formula  symmetry  method  result
ZnPdIrTi  I-4m2  DFT-r2SCAN  Ti-3d N(EF) per eV per Ti atom 0.63; Ir-5d N(EF) per eV per Ir atom 0.19; Pd-4d N(EF) per eV per Pd atom 0.12; Zn-3d N(EF) per eV per Zn atom 0.009
ScMo4  I4/m  DFT-r2SCAN  Sc-3d N(EF) per eV per Sc atom 0.71; Mo-4d N(EF) per eV per Mo atom 0.69
Pt2Hf3Si3  Cmcm  DFT-r2SCAN  Hf-5d N(EF) per eV per Hf atom 0.58; Pt-5d N(EF) per eV per Pt atom 0.19; Si-3p N(EF) per eV per Si atom 0.13
Au6CaSr2  P6/mmm  DFT-r2SCAN  Sr-4d N(EF) per eV per Sr atom 0.34; Ca-3d N(EF) per eV per Ca atom 0.24; Au-5d N(EF) per eV per Au atom 0.050
Au7Sr2Ge  P-4m2  DFT-r2SCAN  Sr-4d N(EF) per eV per Sr atom 0.27; Au-5d N(EF) per eV per Au atom 0.083; Ge-4s N(EF) per eV per Ge atom 0.042; Ge-4p N(EF) per eV per Ge atom 0.72
Al3Au2Ca  C2/m  DFT-r2SCAN  Ca-3d N(EF) per eV per Ca atom 0.38; Au-5d N(EF) per eV per Au atom 0.081; Al-3p N(EF) per eV per Al atom 0.37
Pt7Ni5  C2/m  DFT-r2SCAN  Ni-3d N(EF) per eV per Ni atom 1.11; Pt-5d N(EF) per eV per Pt atom 0.65
CoMnSrAs2  I-4m2  DFT-r2SCAN  Sr-4d N(EF) per eV per Sr atom 0.036; Mn-3d N(EF) per eV per Mn atom 0.11; Co-3d N(EF) per eV per Co atom 0.28; As-4s N(EF) per eV per As atom 0.004; As-4p N(EF) per eV per As atom 0.10
HfRh4Zn2In  P4/mmm  DFT-r2SCAN  Hf-5d N(EF) per eV per Hf atom 0.18; Rh-4d N(EF) per eV per Rh atom 0.21; Zn-3d N(EF) per eV per Zn atom 0.005; In-5s N(EF) per eV per In atom 0.008; In-5p N(EF) per eV per In atom 0.14
InNi2Lu2  Cmmm  DFT-r2SCAN  Lu-5d N(EF) per eV per Lu atom 0.43; Lu-4f N(EF) per eV per Lu atom 0.003; Ni-3d N(EF) per eV per Ni atom 0.39; In-5s N(EF) per eV per In atom 0.036; In-5p N(EF) per eV per In atom 0.41
V2KBr8  C2/m  r2SCAN+U+rVV10  V-3d N(EF) per eV per V atom 1.57; Br-4p N(EF) per eV per Br atom 0.28
CoHf4Ge  I422  DFT-r2SCAN  Hf-5d N(EF) per eV per Hf atom 0.79; Co-3d N(EF) per eV per Co atom 0.45; Ge-4s N(EF) per eV per Ge atom 0.006; Ge-4p N(EF) per eV per Ge atom 0.099
Zr6TiPd  I4/mmm  DFT-r2SCAN  Zr-4d N(EF) per eV per Zr atom 0.92; Ti-3d N(EF) per eV per Ti atom 0.65; Pd-4d N(EF) per eV per Pd atom 0.23
CrRhAl2  Fm-3m  DFT-r2SCAN  Cr-3d N(EF) per eV per Cr atom 0.52; Rh-4d N(EF) per eV per Rh atom 0.39; Al-3p N(EF) per eV per Al atom 0.13
InTa3B2  P63/mmc  DFT-r2SCAN  Ta-5d N(EF) per eV per Ta atom 0.55; In-5s N(EF) per eV per In atom 0.013; In-5p N(EF) per eV per In atom 0.074; B-2p N(EF) per eV per B atom 0.041
Hf3AgC  Cmcm  DFT-r2SCAN  Hf-5d N(EF) per eV per Hf atom 0.69; Ag-4d N(EF) per eV per Ag atom 0.077; C-2p N(EF) per eV per C atom 0.065
TiCr6Mn2  C2/m  DFT-r2SCAN  Ti-3d N(EF) per eV per Ti atom 0.50; Cr-3d N(EF) per eV per Cr atom 0.30; Mn-3d N(EF) per eV per Mn atom 0.41
Pt6Ba2AsP  R-3m  DFT-r2SCAN  Ba-5d N(EF) per eV per Ba atom 0.26; Pt-5d N(EF) per eV per Pt atom 0.37; As-4s N(EF) per eV per As atom 0.059; As-4p N(EF) per eV per As atom 0.51; P-3p N(EF) per eV per P atom 0.17
ordered Zr0.5Ti0.5Ag2  P4/mmm  DFT-r2SCAN  Zr-4d N(EF) per eV per Zr atom 0.63; Ti-3d N(EF) per eV per Ti atom 0.89; Ag-4d N(EF) per eV per Ag atom 0.028
Pu3CeRb3S8  R-3m  r2SCAN+rVV10  Ce-5d N(EF) per eV per Ce atom 0.006; Ce-4f N(EF) per eV per Ce atom 5.33; Pu-6d N(EF) per eV per Pu atom 0.032; Pu-5f N(EF) per eV per Pu atom 2.49; S-3p N(EF) per eV per S atom 0.032
ZrCd  P4/nmm  DFT-r2SCAN  Zr-4d N(EF) per eV per Zr atom 1.08; Cd-4d N(EF) per eV per Cd atom 0.007
Pd4Cu3As2  P-3m1  DFT-r2SCAN  Pd-4d N(EF) per eV per Pd atom 0.25; Cu-3d N(EF) per eV per Cu atom 0.11; As-4s N(EF) per eV per As atom 0.049; As-4p N(EF) per eV per As atom 0.41
PdAg3Br6Cl2  C2/m  r2SCAN+rVV10  Ag-4d N(EF) per eV per Ag atom 0.71; Pd-4d N(EF) per eV per Pd atom 0.13; Br-4p N(EF) per eV per Br atom 0.58; Cl-3p N(EF) per eV per Cl atom 0.41
Fe14La2C  P42/mnm  DFT-r2SCAN  La-5d N(EF) per eV per La atom 0.51; La-4f N(EF) per eV per La atom 0.066; Fe-3d N(EF) per eV per Fe atom 0.41; C-2p N(EF) per eV per C atom 0.37
Ga8Zn3Mg2  C2/m  DFT-r2SCAN  Zn-3d N(EF) per eV per Zn atom 0.010; Ga-4s N(EF) per eV per Ga atom 0.055; Ga-4p N(EF) per eV per Ga atom 0.27
GaAuY2  P4/mmm  DFT-r2SCAN  Y-4d N(EF) per eV per Y atom 0.62; Au-5d N(EF) per eV per Au atom 0.084; Ga-4s N(EF) per eV per Ga atom 0.034; Ga-4p N(EF) per eV per Ga atom 0.32
Pd7Sr3Sb2  P2/m  DFT-r2SCAN  Sr-4d N(EF) per eV per Sr atom 0.28; Pd-4d N(EF) per eV per Pd atom 0.18; Sb-5s N(EF) per eV per Sb atom 0.060; Sb-5p N(EF) per eV per Sb atom 0.46
SnAu3La2  Pmm2  DFT-r2SCAN  La-5d N(EF) per eV per La atom 0.86; La-4f N(EF) per eV per La atom 0.11; Au-5d N(EF) per eV per Au atom 0.054; Sn-5s N(EF) per eV per Sn atom 0.031; Sn-5p N(EF) per eV per Sn atom 0.47
Ca2Mg3Ga2  C2/m  DFT-r2SCAN  Ca-3d N(EF) per eV per Ca atom 0.48; Ga-4s N(EF) per eV per Ga atom 0.040; Ga-4p N(EF) per eV per Ga atom 0.52
SnTiSe4  C2/m  r2SCAN+rVV10  Ti-3d N(EF) per eV per Ti atom 0.21; Sn-5s N(EF) per eV per Sn atom 0.094; Sn-5p N(EF) per eV per Sn atom 0.019; Se-4p N(EF) per eV per Se atom 0.29
Ga2ZnRh3  P4/mmm  DFT-r2SCAN  Rh-4d N(EF) per eV per Rh atom 0.32; Zn-3d N(EF) per eV per Zn atom 0.010; Ga-4s N(EF) per eV per Ga atom 0.012; Ga-4p N(EF) per eV per Ga atom 0.083
Sn3Ti5N  P63/mcm  DFT-r2SCAN  Ti-3d N(EF) per eV per Ti atom 1.11; Sn-5s N(EF) per eV per Sn atom 0.007; Sn-5p N(EF) per eV per Sn atom 0.11; N-2p N(EF) per eV per N atom 0.11